{"formula": "Ti5W", "sg": "Cmmm, No. 65", "xc": "r2SCAN+SOC", "atomic volume [Å^3/atom]": 17}
{"formula": "Li7Mg5Ni4Ag2", "sg": "Cm, No. 8", "xc": "MACE-MPA-0 (machine-learned potential)", "atomic volume [Å^3/atom]": 15}